Simulation summary

Q: What does DFT-r2SCAN give for CSe₃Y₄ (I4/mmm)?
A: The electrons per atom (filled shells, Y 4d) is 2.0, the electrons per atom (filled shells, C 2p) is 3.4, the band centre from the Fermi level (filled shells, C 2p) is -2.22 eV, the electrons per atom (filled shells, Se 4p) is 4.6 and the band centre from the Fermi level (filled shells, Se 4p) is -5.07 eV.

Task: estimate the r2SCAN+rVV10 result for Ba8Pt3Cu (R-3m).
Answer: states at Fermi level with spin-orbit coupling 0.67 per eV per atom

Q: What does DFT-r2SCAN give for CdF₉K₃Mg₂ (P-3m1)?
A: The volume is 14 Å³/atom.

Q: What does r2SCAN+U give for F₈In₂NpSr (Pmmm)?
A: The calculated least direct gap is 1.06 eV and the calculated band gap with spin-orbit coupling is 1.17 eV.

Q: What does DFT-r2SCAN give for cubic distrontium silicide (Fm-3m)?
A: The electron density of states mass is 1.4 m_e, the effective density of conduction states at 300 K is 4.1e+19 per cm³, the distance to the next conduction band is 1.30 eV, the hole mass is 1.7 m_e, the hole density of states mass is 5.6 m_e and the effective density of valence states at 300 K is 3.3e+20 per cm³.

Q: What does r2SCAN+U give for K₂O₆TaW (Fm-3m)?
A: The site moments (O) is 0.00 μB.

Task: estimate the DFT-HSE06 result for tin(II) pyrophosphate (P-1).
Answer: calculated band gap 3.8 eV

Q: What does r2SCAN+rVV10 give for Ac₃Na₄NpS₈ (R-3m)?
A: The electrons per atom (filled shells, S 3p) is 4.8 and the band centre from the valence band top (filled shells, S 3p) is -2.64 eV.

Q: What does DFT-r2SCAN give for La3Ni7Si4 (C2/m)?
A: The plasma frequency is 2.66 eV, the rms Fermi velocity is 2.39 ×10⁵ m/s, the resistivity times mean free path is 18.5 ×10⁻¹⁶ Ω m², the lowest plasma frequency is 2.15 eV, the highest plasma frequency is 3.02 eV and the resistivity times mean free path along best axis is 15.9 ×10⁻¹⁶ Ω m².

Q: What does DFT-r2SCAN give for Zr4RhSi (P4/mcc)?
A: The field gradient Vzz (Zr) is -5.17 ×10²¹ V/m², the field gradient's asymmetry (Zr) is 0.84, the quadrupole coupling size (Zr) is 22.0 MHz, the highest NQR line (Zr) is 5.97 MHz, the field gradient Vzz (Rh) is -9.37 ×10²¹ V/m² and the field gradient's asymmetry (Rh) is 0.00.

Q: What does r2SCAN+rVV10 give for the 193Ir Mössbauer spectrum of CaIrF6 (C2/m)?
A: The isomer shift against Ir metal (Ir) is -1.57 mm/s.

Q: What does DFT-r2SCAN give for Co₂NiTa (P4/mmm)?
A: The volume is 12 Å³/atom.